Computed values

formula; symmetry; case; functional; remark; result
tantalum zirconium titanium silicide (TaZr₂TiSi₈); Amm2, No. 38; -; PET-OMAD-S (machine-learned potential); without LO-TO splitting; maximum zone-center phonon frequency (no LO-TO splitting) 448 cm-1
HfTi5C2N2; C2; -; vdW-DF2; -; formation energy from the elements -1.1 eV/atom
In₄PAs₂Sb; Amm2, No. 38; uniaxial strain ε = +1.6% along [010]; MACE-MPA-0 (machine-learned potential); -; atomic volume 31 Å³/atom
hafnium zirconium niobium oxide (HfZr₂NbO₈); I4̄, No. 82; -; MACE-MPA-0 (machine-learned potential); -; lowest zone-centre optic mode frequency (negative when imaginary) 89.55 cm-1